Crystal & Symmetry & Case & Functional & Result & observed \\
\hline
Pd3Pb2S2 & R-3m & - & r2SCAN & imaginary part of the interband dielectric function averaged over 800–2500 nm 29.9; average 700–1350 nm optical absorption per particle volume for a small spherical nanoparticle in water 5.3 μm² per μm³; average 400–700 nm optical absorption per particle volume for a small spherical nanoparticle in water 15.3 μm² per μm³ & - \\
BiCu$_3$S$_4$ & Pmn2$_1$ & - & r2SCAN & volume per atom 20.2 Å³ per atom & - \\
F$_2$O$_2$ScY & P2$_1$ & - & r2SCAN & ΔE$_f$ -4.12 eV/atom & - \\
Al$_4$Ir$_3$Os & P4/mmm & - & r2SCAN & ΔE$_f$ -0.94 eV/atom & - \\
AuO$_3$Sr$_2$ & C2/m & - & an independent-particle absorption spectrum (r²SCAN, shifted to HSE06's gap) & calculated absorption onset relative to the band gap 0.09 eV; Δn at 589 nm 1.720; 589 nm refractive index 2.95 & - \\
Nb$_5$O$_{12}$V$_4$ & Pmn2$_1$ & - & r²SCAN+U & B$_0$ 173 GPa & - \\
molybdenum disilicide & P6$_2$22 & - & r2SCAN & density 6.32 g/cm3; E$_{coh}$ 5.44 eV/atom & MoSi2 (I4/mmm): density 6.26 g/cm³ (theoretical full density) \\
Sr3Hg3Sb4 & P2/m & - & r2SCAN & volume per atom 33.8 Å³ per atom & - \\
K$_2$O$_7$Ti$_3$ & P2$_1$/m & temperature: 300 & Boltzmann equation in r²SCAN+U & r2SCAN+U direction-averaged lattice thermal conductivity κ$_L$ at room temperature 3.87 W/m-K; κ$_{lat}$ along the lowest-conductivity axis (T = 300 K, BTE, r²SCAN+U) 2.13 W/m-K; ratio of κ$_{ph}$ along the most conductive direction to that along the least conductive (300 K, Boltzmann equation, r²SCAN+U) 2.70; average frequency-normalised phonon broadening at room temperature from r2SCAN+U Boltzmann transport calculations 2.50 %; κ$_C$/(κ$_P$ + κ$_C$) at room temperature (r2SCAN+U phonon BTE) 14.00 % & - \\
Be$_9$Sb$_2$SiTe$_8$ & Pmm2 & - & HSE06 & calculated bandgap 0.81 eV & - \\
N$_4$NbTi$_4$ & I4/m & spin-orbit: if heavy & linear response in r²SCAN & electron-phonon coupling constant λ 0.51 & - \\
Ag$_3$Al$_{10}$Na$_4$Si$_4$ & I4/mmm & spin-orbit: if heavy & r2SCAN & electron-phonon resistivity at room temperature along the direction of highest conductivity 14.02 μΩ-cm; maximum-to-minimum directional resistivity ratio 72.59; phonon contribution to the resistivity at 77 K from Ziman's formula with the r2SCAN functional and any spin-orbit coupling (SOC) correction 2.97 μΩ-cm; temperature coefficient of the phonon-limited resistivity at room temperature (r2SCAN, with any spin-orbit correction) 0.378 % per K; r2SCAN Drude scattering time τ of electrons at room temperature, including any SOC correction 17.8 fs; r2SCAN plasma energy including any spin-orbit correction 3.63 eV & - \\
Mg7BeSi16O40 & P2 & - & r2SCAN & calculated bandgap 5.68 eV & - \\
BiF$_8$Rb$_2$Sb & P2$_1$ & - & DD-r²SCANH with spin-orbit coupling & DD-r²SCANH E$_g$(min. direct) − E$_g$(fundamental) 0.51 eV & - \\
MgSeO3 & Pnma & - & HSE06 & calculated bandgap 5.60 eV & - \\
GaLu$_3$Se$_2$ & I4/mmm & - & r2SCAN & resistivity ρ at 300 K 32.9 μΩ-cm & - \\
CaH$_4$Hf & I4$_1$/amd & - & r2SCAN & calculated bandgap 0.00 eV & - \\
BaO$_6$RbWY & P4/nmm & - & AMSET without the carriers' screening of phonons (r²SCAN's bands fitted to HSE06's, with spin-orbit coupling) & AMSET-calculated electron mobility μ$_e$ at 900 K 3 cm2/V·s; peak n-type thermoelectric power factor S²σ at 900 K from AMSET 7.6 μW/(cm K²); n-type Seebeck coefficient S (10¹⁹ cm⁻³, 900 K, AMSET) -490 μV/K; zT_max (n-type, 900 K, assumed κ$_{lat}$) 0.47; electron mobility μ$_e$ at 900 K along the second-highest-mobility axis (AMSET) 4 cm2/V·s; Fröhlich scattering rate for electrons in the pristine material at 900 K 708.6 per ps & - \\
Cd$_3$STe$_2$ & P31m & - & r2SCAN & density 5.47 g/cm3; ΔE vs. competing phases 31 meV/atom; E$_{coh}$ 2.40 eV/atom & - \\
MgMnTeO6 & P42nm & - & r²SCAN, from the elastic constants & compressional wave speed in the polycrystal 7.96 km s⁻¹; S-wave velocity V$_S$ of the polycrystalline aggregate 4.53 km s⁻¹; θ$_D$ from the elastic constants C$_{ij}$ 678 K & - \\
Bi$_6$O$_{12}$Po & R-3 & temperature: 900, bands: hse06, carriers: electrons, doping: 19 & perturbation theory (r²SCAN) & optical dielectric constant (AMSET input) 6.2 & - \\
Nb3O7F & Cmm2 & (100) surface & r2SCAN & surface formation energy 0.45 J/m² & - \\
CN$_2$Nb$_2$Sr & P6$_3$/mmc & - & r2SCAN & volume per atom 12.5 Å³ per atom & - \\
ClISn & Pmn2$_1$ & - & rev-vdW-DF2 & ΔE$_f$ -0.83 eV/atom & - \\